DFT results

formula & symmetry & case & functional & remark & result \\
\hline
gas-phase ion-pair formation e⁻ + NbO(OMe) → Nb(OMe)⁺ + O⁻ + e⁻ & - & - & B2GP-PLYP-D3(BJ)//ωB97X-D3(BJ) & not checked against measurements & thermochemical threshold at 0 K 12.34 eV \\
protonolysis channel of the gas-phase NbF5 + CH3CH(CH3)OH reaction leading to Nb(CH3CH(CH3)O)F4 + HF & - & - & transition-state theory with Eckart tunneling on r2SCAN-D4//ωB97X-D3(BJ) & the same calculation in ωB97M-V missed its lab check on rates; overstated, as the saddle lies below the reactants & log10 of the high-pressure-limit rate constant (cm³ molecule⁻¹ s⁻¹) at 100 °C -13.1; log10 of the high-pressure-limit rate constant (cm³ molecule⁻¹ s⁻¹) at 200 °C -13.5; log10 of the high-pressure-limit rate constant (cm³ molecule⁻¹ s⁻¹) at 300 °C -13.8; log10 of the high-pressure-limit rate constant (cm³ molecule⁻¹ s⁻¹) at 400 °C -13.9 \\
TiSi & No. 62 & freestanding nanowire (growth direction [100], diameter 0.76 nm), 20 atoms per unit cell, composition Ti10Si10, T = 300 K, transport along the wire axis, projected onto atomic spheres & r2SCAN & magnetic here, unlike the bulk, perhaps spuriously; functionals differ widely on its moments & relative contribution of under-coordinated atoms to the ballistic conductance 87.0 % \\
LaInO3 ilmenite & - & R-3 phase, no external stress & HSE06 on r2SCAN+rVV10 geometries & not checked against measurements; the ilmenite-type cell's phonons weren't tested & calculated bandgap energy 4.57 eV \\
NiAl(110) with 4.3 Cl per nm² on the terrace & - & etch step *NiCl + *Cl → NiCl2(g) (the Ni is an adatom, and takes Cl from the terrace), 0.92 nm² surface cell & r2SCAN+rVV10 & - & Bader charge of the reacting Al atom at the transition state 1.62 e; Bader charge of the reacting Cl atom at the transition state -0.77 e \\
a-SiBCN containing 8 at.% H (Si28B24N54C8H10 cell) & - & reaction B-N + NH3 → B-NH2 + H-N of one molecule with one B-N bond, attack on B bonded to 2 N and 1 C at one representative 1.45 Å bond, displacing N bonded to 1 B and 2 Si at 104° and 116° to the breaking bond & transition-state theory on r2SCAN+rVV10 & not checked against measurements; the glass is a bond-switching model; other bonds change too; this glass's gap and easiest reactions may be those of defects; may be several orders of magnitude too high; includes the molecule's move from another atom, where it may react more easily; the attacked bond doesn't fully break; no tunnelling or back reaction & base-10 logarithm of the unimolecular rate constant in s⁻¹ for reaction of the pre-reactive complex at 25 °C -43.8 \\
gas-phase ion-pair formation e⁻ + IrCp(CO)(NH3) → IrCp(CO)⁻ + NH3⁺ + e⁻ & - & - & ωB97M-V//ωB97X-D3(BJ) & not checked against measurements & thermochemical threshold at 0 K 10.11 eV \\
polar o-ZrO2 with 18.8% of the cations replaced by Cr and 4.69% of the O sites left vacant as compensation & - & cell and ions relaxed to zero stress, single Zr26Cr6O61 SQS cell & r2SCAN+rVV10 & the polar phase is strongly distorted & crystal density 5.732 g/cm^3; effective IR-active phonon frequency 278 cm^-1 \\
reaction NiO(dmap)* → Ni(dmap)* + O* on Ni(111) & - & dmap: 1-dimethylamino-2-propoxide & harmonic transition-state theory on rev-vdW-DF2 & this method missed its lab check on barriers & log10 of the forward rate constant in s⁻¹ at 200 °C 9.4; log10 of the forward rate constant in s⁻¹ at 300 °C 10.0; log10 of the forward rate constant in s⁻¹ at 400 °C 10.4; log₁₀(k_−1/s⁻¹), reverse step, per site with θ = 1 for each reacting adsorbate, T = 300 °C 11.5 \\
H interstitial near the amorphous Al2O3/amorphous InGaZn4O7 interface & - & 3.9 Å from interface 2 in a-InGaZn4O7, bonded to 1 O for q = +1 and to 1 In + 1 Zn for q = -1 & TASK & one site in one model; one charge is only metastable; the glass itself may hold the carrier; includes a wider rearrangement of the stack; its depth differs with its charge; the same calculation in HSE06 missed its lab check & +1/-1 CTL referenced to the VBM of amorphous InGaZn4O7 2.40 eV \\
H2SO4-assisted hydrolysis of the Si–O bond in the SiO2 cluster model Si(OSiH3)2(OH)-OSiH3 in aqueous solution & - & 3 extra explicit H2O, [preassociated etchant] = 1 M, associative mechanism & ωB97M-V/SMD//B3LYP-D4 & this method missed its lab check & electronic energy ΔE of the product complex referenced to the free reactants -28.9 kJ mol⁻¹ \\
HfO2 (polar orthorhombic, No. 29) doped with Sc and W on 6.25% and 3.12% of the cation sites respectively & - & cell and ions relaxed to zero stress, single Hf29Sc2WO64 SQS cell & r2SCAN+rVV10 & - & ⟨Z*⟩ of Sc 4.04 e; ⟨Z*⟩ of Hf 5.22 e; ⟨Z*⟩ of W 6.65 e; ⟨Z*⟩ of O -2.60 e \\